LAK predicts that Ga3AlSb2As2 (Pm) (remark: doubtful: it includes the strain energy of another functional's geometry) has a formation energy referenced to the Pm phases of Ga3AlAs4 and Ga3AlSb4 of 29.32 meV/atom.